DFT results

Compound & Symmetry & Case & Method & Result \\
\hline
K$_{2}$TlSb & Fm$\bar{3}$m & - & hybrid DFT (HSE06) & calculated band gap 1.14 eV \\
lithium niobite (LiNbO$_{2}$) & - & temperature: 300 & Boltzmann equation in r2SCAN & lattice thermal conductivity (κ$_{xx}$ + κ$_{yy}$ + κ$_{zz}$)/3 at 300 K in r2SCAN 19.9 W/m-K; κ$_{lat}$ along the lowest-conductivity axis (T = 300 K, BTE, r²SCAN) 5.26 W/m-K; highest-to-lowest directional ratio of lattice thermal conductivity κ$_{l}$ at 300 K obtained by solving the BTE with r2SCAN force constants 5.17; mean phonon Γ/ω at 300 K (r2SCAN BTE) 1.61 %; Wigner coherence term as a fraction of the total lattice thermal conductivity at 300 K (r2SCAN, Boltzmann transport) 0.83 % \\
3R-MoSeS & R3m & - & vdW-DF-cx & atomic volume 18.7 A^3/atom \\
(01$\bar{1}$1) Nd$_{3}$ON$_{2}$ surface & P$\bar{3}$m1 & - & DFT (r2SCAN) & E$_{vac}$ − E$_{F}$ 2.26 eV \\
Sc$_{5}$Si$_{9}$ & Amm2 & - & DFT-PBEsol & formation energy per atom -0.62 eV per atom \\
Y$_{2}$Fe$_{15}$Ga$_{2}$ & R$\bar{3}$m & - & DFT (r2SCAN) & maximum magnetic moment on an individual atom 2.83 μB; spontaneous magnetization 1.64 T; magnitude of the spin polarisation of the Fermi-level density of states 46 %; energy by which FM order is favored over the best competing order 146 meV per magnetic atom \\
Ti$_{2}$TeO$_{6}$ & C2 & - & r2SCAN+rVV10 & atomic volume 12.3 A^3/atom \\
NaLi2Ga & Fm-3m & - & DFT (r2SCAN) & net magnetization 0.00 μ_B/atom \\